With scalar-relativistic LDA, we obtain for an isolated system of one neutral fluorine atom and one neutral sodium atom (lowest electronic state found, head-on collision, by centre-of-mass energy) (remark: not checked against measurements) an internuclear separation at closest approach for E = 1 eV of 1.312 Å, an internuclear separation at closest approach for E = 3 eV of 1.265 Å, an internuclear separation at closest approach for E = 10 eV of 1.150 Å, an internuclear separation at closest approach for E = 30 eV of 0.963 Å, an internuclear separation at closest approach for E = 100 eV of 0.668 Å and an internuclear separation at closest approach for E = 300 eV of 0.4761 Å.